First-principles data

| crystal | symmetry | functional | magnetization M [μB per atom] |
|---|---|---|---|
| CoCeSi | P4/nmm, No. 129 | DFT-r2SCAN | 0.1 |